DFT results

Within PET-MAD-S 1.6 (machine-learned potential), BiSc2Te (R-3m) (remark: without LO-TO splitting) is found to have a highest Γ-point phonon frequency of 190 1/cm.

CrHf2N4Ti (I-4m2) was studied in SevenNet-0 (machine-learned potential) (remark: without LO-TO splitting), where its highest Γ-point phonon frequency equals 468 1/cm.

Mo2TaW (P4/mmm) was studied in PET-MAD-S 1.6 (machine-learned potential) (remark: without LO-TO splitting), where its highest Γ-point phonon frequency equals 244 1/cm.

SbSc5Se5 (C2/m) was studied in MACE-MPA-0 (machine-learned potential) (remark: without LO-TO splitting), where its highest Γ-point phonon frequency equals 276 1/cm.

Cu3Ni3Ti2 (R32) was studied in MACE-MPA-0 (machine-learned potential) (remark: without LO-TO splitting), where its highest Γ-point phonon frequency equals 310 1/cm.

CoZr4 (Ibam) was studied in EAM (force field) (remark: without LO-TO splitting), where its highest Γ-point phonon frequency equals 251 1/cm.

Within EAM (force field), Ni4Pd (I4/m) (remark: without LO-TO splitting) is found to have a highest Γ-point phonon frequency of 265 1/cm.

MgYPdAu (F-43m) was studied in PET-OMAD-S (machine-learned potential) (remark: without LO-TO splitting), where its highest Γ-point phonon frequency equals 225 1/cm.

NaAlI4 (sodium aluminum iodide) (I-4) was studied in DFT (PBEsol) (remark: without LO-TO splitting), where its highest Γ-point phonon frequency equals 334 1/cm.

Within DFT (PBEsol), GaIrLaY (Amm2) (remark: without LO-TO splitting) is found to have a highest Γ-point phonon frequency of 197 1/cm.

Nb3W (R-3m) was studied in DFT (PBEsol) (remark: without LO-TO splitting), where its highest Γ-point phonon frequency equals 242 1/cm.

Within DFT (PBEsol), MnO4Ti (P2/c) (remark: not the ground state; without LO-TO splitting) is found to have a highest Γ-point phonon frequency of 759 1/cm.

Within DFT (PBEsol), Cd3Se3TeZn (Cm) (remark: without LO-TO splitting) is found to have a highest Γ-point phonon frequency of 197 1/cm.

MnV4W3 (P4/mmm) was studied in DFT (PBEsol) (remark: without LO-TO splitting), where its highest Γ-point phonon frequency equals 349 1/cm.

CsZnAs (P-6m2) was studied in DFT (PBEsol) (remark: without LO-TO splitting), where its highest Γ-point phonon frequency equals 233 1/cm.

AuBaPd2 (R-3m) was studied in PET-OMat-S (machine-learned potential) (remark: without LO-TO splitting), where its highest Γ-point phonon frequency equals 164 1/cm.